Computed values

Sc6SiSe5, (010) film, about 12 Å thick ({110} on the underlying cubic axes) by HSE06 hybrid DFT -> work function 2.87 eV
Ca4Sr3Zn (space group P4/mmm), neutral Ca_{Sr} defect (site 2 of 2), supercell size: 32 atoms, reference: pure elements by BEEF-vdW (remark: doubtful: it includes the strain energy of another functional's geometry) -> formation energy -0.02 eV
GaHf2Pt9 (space group P4/mmm), neutral V_{Hf} defect, supercell size: 24 atoms, reference: pure elements by r²SCAN+SOC (remark: doubtful: it includes the strain energy of another functional's geometry) -> formation energy 5.56 eV
HfZr2TiSi4O16 (space group P-4m2) by LAK -> median energy of the optical transitions 9.608 eV
Au12InPd3 (space group P4/mmm), neutral In_{Pd} defect (site 1 of 2), supercell size: 32 atoms, reference: pure elements by SevenNet-0 (machine-learned potential) -> formation energy -0.35 eV
(100)-oriented GaSi2Y2 surface (space group Immm), 4.0 Å slab by GGA-PBEsol -> density of states within about 0.2 eV of the Fermi level 0.600 states/eV per atom
In3Ga21Te10Br2S12 (space group P3), far pair by PET-OMat-S+D3(BJ) (machine-learned potential) -> interaction energy of the pair (negative for attraction) 0.446 eV
GeLa2Ni3 (space group P-6m2) by HISS -> calculated band gap 0.00 eV
Ca3Ni8Y (space group Cm), neutral Ca_{Ni} defect (site 2 of 4), supercell of 36 atoms by GGA-PBEsol -> density of states within about 0.4 eV of the Fermi level 0.771 states/eV per atom
ZrPd2Si2 (space group Cmc21) by PET-OMAD-S (machine-learned potential) (remark: without LO-TO splitting) -> highest zone-center phonon 473 cm⁻¹
Al3La4O10 (space group I4/mmm) by r²SCAN+D3(BJ)-ATM -> formation energy -3.57 eV per atom
ordered Sn0.1875Si0.8125 (space group Cm), neutral V_{Sn} defect (site 1 of 3), supercell of 32 atoms by r2SCAN meta-GGA -> mean outward shift of the defect site's first shell of neighbours -0.509 Å, largest shift of a host atom 1.294 Å